First-principles data

PET-OMat-S (machine-learned potential) predicts that HfSi<sub>4</sub>V<sub>2</sub>W (space group Pm) has a bulk modulus K of 177 GPa.
DFT (PBEsol) predicts that Al<sub>2</sub>Bi<sub>3</sub>In (space group I-4m2) has a bulk modulus K of 40 GPa.
DFT (PBEsol) gives Ba2ZrSnO6 (space group Fm-3m) a bulk modulus K of 159 GPa.
PET-OMat-S (machine-learned potential) gives SeY (space group Fm-3m) (in the unit cell of YS) a bulk modulus K of 132 GPa. In experiments on unstrained SeY (Fm-3m), the bulk modulus is 82 GPa.